{"formula": "Ca2RhNiGe2", "sg": "P-4m2", "xc": "TASK", "electronic DOS in a window of about ±0.4 eV centered on the Fermi energy [states/eV per atom]": 0.705}
{"formula": "TaRh", "sg": "No. 123", "case": "(101) surface plane, 13.7 Å film", "xc": "HISS+SOC", "computed band gap [eV]": 0.00, "observed": "bulk TaRh (phase not stated): band gap 0 eV (a metal, no gap)"}
{"formula": "In3Ga3P2As4", "sg": "No. 1", "case": "v_{As}[0] center (site 4 of 4), 24-atom cell, from the pure elements", "xc": "PET-MAD-S 1.6 (machine-learned potential)", "defect formation enthalpy ΔH_f [eV]": 2.77}
{"formula": "K2TlFeO4", "sg": "No. 82", "xc": "PBEsol", "remark": "not the ground state", "volume per atom [Å³/atom]": 17.2}
{"formula": "johachidolite (CaAlB3O7)", "case": "v_{B}[0] center (site 1 of 2), 48-atom cell, from the pure elements", "xc": "PBEsol", "defect formation enthalpy ΔH_f [eV]": 11.24}
{"formula": "Mg4Pt5Al", "sg": "No. 123", "xc": "LDA", "remark": "doubtful: it includes the strain energy of another functional's geometry", "formation energy from the elements [eV/atom]": -0.89}
{"formula": "LaYPd5Ga2", "sg": "No. 123", "case": "Pd_{i}[0] center, 36-atom cell", "xc": "PBEsol", "electronic DOS in a window of about ±0.4 eV centered on the Fermi energy [states/eV per atom]": 0.471}
{"formula": "Ca3PdAg2", "sg": "No. 123", "case": "v_{Ag}[0] center, 24-atom cell, from the pure elements", "xc": "LDA", "remark": "doubtful: it includes the strain energy of another functional's geometry", "defect formation enthalpy ΔH_f [eV]": 0.76}